AgS in F-43m by PET-OMat-S (machine-learned potential) (remark: without LO-TO splitting) -> highest optical phonon frequency at Γ 203 1/cm